Cs2LiIrBr6 (P-3m1), Cl_Br, 1/18 substitution; r2SCAN meta-GGA; substitution energy -0.32 eV